Simulation summary

hexagonal Ti<sub>2</sub>Ga (space group No. 194), under biaxial strain of -1.5% in the (0001) plane by PBEsol -> resistivity times mean free path, ρλ (along c) 6.926 10⁻¹⁶ Ω m², energy relative to the unstrained cell 6.580 meV/atom, mean in-plane stress, positive in tension -4.935 GPa
rocksalt ScAs, under biaxial strain of -1% in the (001) plane by PBEsol -> resistivity times mean free path, ρλ (along c) 36.32 10⁻¹⁶ Ω m², energy relative to the unstrained cell 3.042 meV/atom, mean in-plane stress, positive in tension -2.517 GPa
δ-Al3Ni2 (space group P-3m1), +3% uniaxial strain along [0001], other dimensions held by PBEsol -> resistivity times mean free path, ρλ (along c) 19.91 10⁻¹⁶ Ω m², uniaxial stress, positive in tension 8.320 GPa
trigonal TaTi<sub>2</sub>C<sub>3</sub> (space group No. 164) by r²SCAN -> resistivity times mean free path, ρλ (along c) 10.96 10⁻¹⁶ Ω m²